DFT results

Task: estimate the transition-state theory on optB88-vdW//r2SCAN+rVV10 result for the reaction O-H* + Ru(acac)2(CO)2 → O-Ru(acac)(CO)2* + Hacac (Ru(acac)2(CO)2 = bis(acetylacetonato)dicarbonylruthenium) on amorphous SiO2 with 4.1 OH per nm² (1.45 nm² cell, gas at 10 Pa) (remark: r2SCAN+rVV10 missed its lab check on sticking probabilities; an approximate top, which may be no true saddle; crowded by its periodic images; one patch of a glass that a learned potential made; the saddle may be that of another motion; the slab has a lower form).
Answer: Arrhenius activation energy of the reaction from the adsorbed state (250 °C) 0.98 eV, log10 of the rate constant of the reaction from the adsorbed state in s⁻¹ (250 °C) 3.1, log10 of the reverse rate constant in s⁻¹ (250 °C) 6.8 and log10 of the forward rate per site in s⁻¹, ignoring the reverse reaction (250 °C) 0.8

Task: estimate the transition-state theory on optB88-vdW//r2SCAN+rVV10 result for the reaction [C4H10O3P]H* + HfI4 → [C4H10O3P]HfI3* + HI at a full inhibitor layer of butylphosphonic acid (bound by BuPO3H2 → PC4H10O3* + ½ H2; 5.4 per nm²) on clean W(110) surface (1.48 nm² cell, gas at 10 Pa) (remark: not checked against measurements; from a constrained structure, not a true saddle; with estimated vibrations).
Answer: Arrhenius activation energy of the reaction from the adsorbed state (250 °C) 4.40 eV, log10 of the rate constant of the reaction from the adsorbed state in s⁻¹ (250 °C) -30.3 and log10 of the reaction probability per collision (250 °C) -41.6